r2SCAN run on amorphous InGaZnO4 quenched at 3 K/ps, O atom (bonded to 1 In, 2 Ga and 1 Zn at 1.86 to 2.23 Å), defect-free, quenched sample 7 (remark: such values missed their lab check; a learned potential made the glass; the sign means little, as η is near 1) finished: NQCC C_Q for ¹⁷O = 3.14 MHz, EFG asymmetry parameter η = 0.95